r2SCAN with HSE06 band edges predicts that an aluminum interstitial defect in ordered Hf0.5Zr0.5O2 in P-1 (atomically ordered alloy) (remark: a lower state may be missing; a further charge may be stable) has a highest stable charge of 3 e and a lowest stable charge of 1 e.

DFT-HSE06 predicts that substitutional zirconium on the arsenic site in monoclinic arsenic(III) telluride (4i site, CN = 6 (Te), mean d = 2.87 Å) (remark: a charge may not be stable; a further charge may be stable; this method missed its lab check) has a highest stable charge of 1 e and a lowest stable charge of -3 e.